First-principles data

1. hydrogenated amorphous silicon nitride (a-SiN:H, 20 at.% H, Si₄₄N₆₂H₂₆ supercell), one Ne atom, lowest-energy interstitial site of one cell, centre 2.12 Å from the nearest pristine host atom, shortest contact with the host Ne···H 2.16 Å: r2SCAN on r2SCAN+rVV10 geometries (remark: not checked against measurements; the glass is a bond-switching model) dissolution energy (referenced to the free gas, negative if favorable) 0.10 eV
2. silicon (100)-(2×1) with a single fluorine on each dimer atom, etch step (*Ge)2SiF2 + F(g) → (*Ge)SiF3 + *Ge• (F• breaking the Si-Ge back bond, from the Si side; once the site has reacted with 1 F2; Ge in place of two of the site's Si neighbours), 1.18 nm² supercell: r2SCAN+rVV10 (remark: the path was followed in a higher electronic state) Si-F distance of the newly formed bond in the product 1.58 Å
3. the gas-phase dissociation tBuNHNH2 → tBu + N2H3, parent molecule: tert-butylhydrazine: B2GP-PLYP-D3(BJ)//ωB97X-D3(BJ) (remark: not checked against measurements) bond dissociation energy at 0 K 2.64 eV
4. Sn in place of Nb at the 180° domain wall on (11-20) in R3c LiNbO3, the Y wall, charge -1, defect at (0.5, 0.5, 0.5) of the non-polar parent's rhombohedral cell, one defect per 82 Å² of wall: LDA on r2SCAN+rVV10 geometries (remark: not checked against measurements; uncorrected for its images' field, which can attract the wall) barrier to the wall stepping through the defect in the more favourable direction 0.126 eV, activation energy of the single wall step that crosses the defect, taken in the harder direction 0.127 eV, ΔE_barrier for the DW to pass the defect, overall, easier direction 0.263 eV, maximum cumulative energy rise as the domain wall passes the defect, harder direction 0.266 eV
5. short-circuited Mo(110)/Hf₀.₅Zr₀.₅O₂(001)/Mo(110) capacitor with a polar Pca2_1 film, 8 cation planes thick, ordered alloy, bcc Mo strained to fit the film, abrupt single-domain model, polarization counted from cubic fluorite, with 1/2 O added for each outermost cation at its top interface, polarized away from the top interface, at the interface that the polarization points toward: r2SCAN+rVV10 (remark: not checked against measurements; the film reconstructed here) areal density of Zr(film)–Mo(electrode) contacts 13.9 per nm², shortest distance from a film zirconium atom to an electrode molybdenum atom 2.79 Å, average length of interfacial contacts between Zr atoms of the film and Mo atoms of the electrode 3.18 Å
6. F_i in a-In-Zn-O (In:Zn = 1:3), site where it relaxes to a fluoride ion in the -1 charge state, d(F–In) = 2.15 Å, d(F–Zn) = 2.16, 2.24 Å, EF = EC, μ_F = ½E(F₂): DD-PBE0 (remark: a learned potential made the glass; not checked against measurements; one site in one model) E^f (q = -1) -3.15 eV
7. near-interface Hf_Ga plus H in an a-HfO₂/a-InGaZnO₄ stack, in the amorphous InGaZnO₄, 2.9 Å away from interface 1: HSE (remark: one site in one model; not checked against measurements) Eb (positive if bound) vs. interstitial H 5.8 Å into amorphous InGaZnO₄, EF at the valence band maximum of amorphous InGaZnO₄ -0.38 eV, Eb(H) referenced to H interstitial 5.8 Å inside a-InGaZnO₄, bound > 0, EF = midgap of a-InGaZnO₄ -0.38 eV, energy to release H to an interstitial site 5.8 Å into amorphous InGaZnO₄, Fermi level at the CBM of amorphous InGaZnO₄ -0.38 eV
8. NH₂/NH-terminated β-Si₃N₄(0001) (6.0 NH₂ nm⁻², 6.0 NH nm⁻²), reaction N-H* + WF6 → N-WF5* + HF (first ligand exchange), 1.50 nm² supercell: rev-vdW-DF2//r2SCAN+rVV10 (remark: r2SCAN+rVV10 missed its lab check on barriers; other bonds change too) ΔE‡ (from the adsorbed state) 0.92 eV, energy of the transition state above the separated reactants 0.11 eV, ΔE‡_rev (adsorbed products) 0.62 eV, energetic span of the reaction path, desorption included (largest rise from any state to a later one) 0.92 eV
9. a-TiO₂ (4.1 OH/nm²), inhibitor layer of aniline (bound by aniline + OH* → C6H6N* + H2O), surface cell area 1.46 nm²: rev-vdW-DF2//r2SCAN+rVV10 (remark: r2SCAN+rVV10 missed its lab check on layers' densities and losses; one patch of a glass that a learned potential made; the full layer is unfavourable at 200 °C and 100 Pa) coverage at saturation, defined by site exhaustion or by further molecules gaining over 0.5 eV less than the first 3.4 molecules per nm²
10. the reaction CH3CNCH3* → CH3NCCH2* + H* on Si-terminated IrSi(011) (axes b < a < c): harmonic transition-state theory on rev-vdW-DF2 (remark: this method missed its lab check on barriers) log10 of the forward rate constant in s⁻¹ at 200 °C 1.9, log10 of the forward rate constant in s⁻¹ at 300 °C 3.7, log10 of the forward rate constant in s⁻¹ at 400 °C 5.0, log10 of the reverse rate constant in s⁻¹ at 300 °C, per site at unit coverages 6.4
11. wurtzite Al0.75Sc0.25N with Y on 2.08% of the cation sites, stress-free, one quasi-random Al35Sc12YN48 cell: r2SCAN+rVV10 (remark: this method missed its lab check) high-frequency dielectric constant perpendicular to the c axis 4.86, high-frequency dielectric constant parallel to the c axis 5.06
12. alpha-quartz silica (space group P3₂21), P atom occupying a Si lattice site paired with a S atom occupying an O lattice site, charge -1, atom: P with 3 O at 1.65 to 1.68 Å, part of the defect: PBEsol ΔSCF on r2SCAN geometries (remark: such values missed their lab check, which had only other elements) P 2p binding energy minus that of phosphorus substituting for silicon in charge state +1 -5.11 eV
13. AlH(CH₃)₂(ads) → AlH(CH₃)(ads) + CH₃(ads) on Al₃Sc(111) (Al/Sc termination, Al precoverage 16.4 nm⁻²), supercell area of 1.16 nm²: harmonic transition-state theory on rev-vdW-DF2 (remark: this method missed its lab check on clean surfaces' barriers; the surface itself rearranges; an adsorbed state may be short-lived; counts from the reactant's rearranged layer) log10 of the reverse rate constant in s⁻¹ at 300 °C, per site at unit coverages 5.9
14. wurtzite cadmium sulphide (space group P6₃mc), Ti interstitial, each chemical potential set to the energy per atom of the pure element: rev-vdW-DF2 with HSE06 band edges (remark: a lower state may be missing; not checked against measurements) formation energy for EF in the middle of the band gap 0.14 eV, energetically most favorable charge state, Fermi level halfway between VBM and CBM 2 e
15. [NbOCl₂(OH)(H₂O)₂] in aqueous solution, distorted octahedral coordination, spin singlet: B3LYP-D4/C-PCM with no outer waters r(O–H) for the most positive H 0.972 Å, vibrational zero-point energy 174.1 kJ/mol, CN_Nb 6
16. SiGe (space group F-43m) doped with Sb to 1.5×10²¹ cm⁻³ (6.25% substitution of Ge), neutral dopants arranged periodically in an ordered alloy, fixed undoped r2SCAN cell, without spin-orbit interaction: r²SCAN (remark: not checked against measurements) number of free electrons per dopant atom 1
17. amorphous In-Ga-Zn oxide (In:Ga:Zn = 2:1:1), O atom (bonded to 2 In and 2 Ga; 3.24 Å from the defect) at interstitial H (charge -1; as a hydroxyl; nearest metals In at 2.8 Å, In at 2.8 Å, In at 2.9 Å, In at 3.0 Å and In at 3.1 Å): LAK on r2SCAN geometries (remark: such values missed their lab check; a learned potential made the glass; it may ionize in a larger cell; metals trap two of the electrons, and in HSE06 such forms are almost never as stable as charge +1; includes a lasting rearrangement of the glass) ¹⁷O quadrupolar coupling constant C_Q 3.91 MHz
18. low-density a-InGaZnO₄ model with ρ = 5.53 g·cm⁻³, Zn atom (bonded to 4 O; 2.93 Å from the defect) at an O vacancy holding one H (charge -1; as H on metal; the missing O was bonded to 1 In, 2 Ga and 1 Zn; nearest metals Ga at 1.8 Å, In at 2.5 Å, Ga at 2.5 Å, Zn at 2.7 Å and Zn at 2.9 Å): r²SCAN (remark: not checked against measurements; a learned potential made the glass; it may ionize in a larger cell; metals trap two of the electrons, and in HSE06 such forms are almost never as stable as charge +1; includes a lasting rearrangement of the glass; without the cell's charged background, about 0.2 eV higher per unit of positive charge; with the core hole its sign may differ) Zn 1s binding energy shift without final-state effects, relative to the Zn average in the defect-free film -0.33 eV, Zn 1s binding energy shift in the initial-state approximation, relative to the same atom without the defect -0.31 eV
19. reaction Ta(CH3NCH2)(N(CH3)2)* → Ta(N(CH3)2)* + CH3NCH2* on Si-terminated TaSi2(10-12): rev-vdW-DF2 (remark: this method missed its lab check; the saddle has no imaginary mode on a rigid slab; the barrier may be too low, as DFT didn't follow the whole path) activation energy (Ea) relative to the adsorbed reactant state 1.23 eV
20. two-atom system of uncharged Sn and Re in free space, ΔE = E_pair − ΣE_atom, lowest electronic state identified: scalar-relativistic MP2 (remark: not checked against measurements; lacks spin-orbit coupling, which matters here) interatomic potential at 1.1 Å 188.7 eV, interatomic potential at 1.2 Å 123.5 eV, interatomic potential at 1.3 Å 81.17 eV, interatomic potential at 1.4 Å 53.66 eV, interatomic potential at 1.5 Å 35.14 eV, interatomic potential at 1.6 Å 23.25 eV
21. sapphire (aluminum oxide), Si interstitial, under the most favourable growth conditions for the dopant, Δμ_Si = 0 eV relative to the elemental phase: r2SCAN with HSE06 band edges (remark: a lower state may be missing; not checked against measurements) defect formation energy at the valence band maximum (q = +2) -1.13 eV, defect formation energy at the valence band maximum (q = +1) 5.15 eV, defect formation energy at the valence band maximum (q = 0) 11.04 eV, defect formation energy at the valence band maximum (q = -2) 25.24 eV, defect formation energy at the valence band maximum (q = -3) 33.88 eV
22. amorphous indium gallium zinc oxide with an atomic ratio of In:Ga:Zn = 1:4:1, O atom (neighbours Ga at 1.84 Å (which has 5 O), Ga at 2.09 Å (4 O), Ga at 2.21 Å (6 O), In at 2.27 Å (5 O); 2.27 Å from the defect) at an O vacancy (charge +1; the missing O was bonded to 3 Ga; nearest metals Ga at 1.8 Å, Ga at 2.0 Å, Ga at 2.2 Å, Ga at 3.1 Å and Zn at 3.1 Å): r²SCAN (remark: not checked against measurements; a learned potential made the glass; it may ionize in a larger cell; this form is never the stable one in HSE06) oxygen-17 isotropic hyperfine coupling (HFC) -97.0 MHz, ¹⁷O HFC tensor principal value of least magnitude -85.0 MHz, ¹⁷O HFC tensor principal value of intermediate magnitude -85.0 MHz, principal ¹⁷O HFCC (largest in magnitude) -120 MHz
23. gas-phase dissociative electron attachment e⁻ + Ru(chd)(CO)3 → Ru(chd)(CO)2⁻ + CO, chd: 1,3-cyclohexadiene: B2GP-PLYP-D3(BJ)//ωB97X-D3(BJ) (remark: not checked against measurements) thermodynamic energy threshold E_thr at 0 K 0.61 eV
24. TiN(111) ending in a complete oxygen layer at the would-be nitrogen sites, with every third O atom bonded to H, reaction O-H* + MoCl5 → O-MoCl4* + HCl at a full inhibitor layer of trimethoxy(propyl)silane (bound by Si(nPr)(OMe)3 + H* → SiC5H13O2* + CH4O; 1.8 per nm²), less one molecule per cell,, surface cell area 1.62 nm²: r2SCAN+rVV10 (remark: not checked against measurements) saddle-point energy relative to the isolated reactants -1.86 eV, increase in TS energy caused by the inhibitor, relative to the uninhibited surface, each at its best site -0.52 eV, adsorbed-product state energy with respect to the isolated reactants -1.94 eV, reaction energy from the separated reactants to the separated products -1.00 eV
25. amorphous oxide of In and Ga in the atomic ratio 2:1, O atom (neighbours Ga at 2.01 Å (which has 4 O), In at 2.08 Å (5 O), In at 2.22 Å (6 O), In at 2.31 Å (6 O); 3.12 Å from the defect) at an O vacancy (charge +1; the missing O was bonded to 2 In and 1 Ga; nearest metals Ga at 1.9 Å, In at 2.0 Å, In at 2.7 Å, In at 3.3 Å and In at 3.5 Å): HSE06 on r2SCAN geometries (remark: not checked against measurements; a learned potential made the glass; it may ionize in a larger cell; this form is never the stable one in HSE06) oxygen-17 isotropic hyperfine coupling (HFC) -45.2 MHz, ¹⁷O HFC tensor principal value of least magnitude -35.9 MHz, ¹⁷O HFC tensor principal value of intermediate magnitude -36.0 MHz, principal ¹⁷O HFCC (largest in magnitude) -63.7 MHz
26. amorphous Ga2O3, Ga atom (neighbours O at 1.85, 1.92, 1.93, 1.95 and 1.97 Å; nearest metal Ga at 2.84 Å; 5.08 Å from the defect) at an O vacancy (charge +1; the missing O was bonded to 4 Ga; nearest metals Ga at 1.8 Å, Ga at 2.2 Å, Ga at 2.2 Å, Ga at 2.3 Å and Ga at 3.4 Å): LAK on r2SCAN geometries (remark: a learned potential made the glass; this form is never the stable one in HSE06) atomic s spin population ρs in the PAW sphere 0.003 electrons, p-orbital spin population in the atom's PAW sphere 0.003 electrons, d-orbital spin population in the atom's PAW sphere 0.001 electrons
27. interstitial H near the Si(001)/Al₂O₃ interface, 6.4 Å into the amorphous Al2O3 from interface 2, the lower (001) face of Si against Al2O3, bonded to 1 O at charge +1, bonded to 2 Al at charge -1: TASK (remark: one site in one model; the same calculation in HSE06 missed its lab check) +1/-1 CTL with respect to the VBM of Si 0.59 eV
28. antiparallel bilayer of WSi2N4 in AbBcBbA AcCbCcA stacking, registry given bottom first, anions in caps: rev-vdW-DF2 (remark: not checked against measurements; sensitive to the choice of valence shells) energy relative to AbBcBbA BaAcAaB stacking 74.42 meV per unit cell, d_int (distance between the layers' facing atomic planes) 3.464 Å
29. LaIrSi (space group P213), r2SCAN structure: PBEsol + Boltzmann transport with a constant mean free path (remark: not checked against measurements) transverse orbital magnetoresistance Δρ/ρ at Bλ = 100 T nm (averaged over three axes) 0.91 %, transverse orbital magnetoresistance Δρ/ρ at Bλ = 1000 T nm (averaged over three axes) 40 %, orbital Δρ/ρ (B ∥ I, three-axis average, Bℓ = 100 T nm) 0.39 %, orbital Δρ/ρ (B ∥ I, three-axis average, Bℓ = 1000 T nm) 9.3 %
30. polar orthorhombic (Pca21) HfO2 with In on 6.25% of the cation sites and compensating vacancies on 1.56% of the O sites, (001) film at -2% biaxial strain, one quasi-random Hf30In2O63 cell: LDA (remark: not checked against measurements) cell parameter a 5.080 Å, b-axis lattice constant 4.888 Å, unit-cell parameter c 5.089 Å
31. (0001)-oriented LaF₃ surface, reaction La* + 3 F* + 3 HBr(g) → La vacancy + LaBr3(g) + 3 HF(g) at a top La atom (originally bonded to 9 F), 1.33 nm² supercell: rev-vdW-DF2//r2SCAN+rVV10 (remark: r2SCAN+rVV10 missed its lab check on which materials etch) overall reaction energy per atom removed 5.55 eV
32. rhodium silicide (space group Pnma), Cl atom occupying a Si lattice site: r²SCAN (remark: not checked against measurements) E_f − E_f,min for Cl sites, Rh-rich limit bounded by zero native defect formation energy 0.00 eV, E_f − E_f,min for Cl sites, Si-rich limit bounded by zero native defect formation energy 1.68 eV, formation energy relative to the most stable Cl site, at the midpoint of the chemical potential range 0.00 eV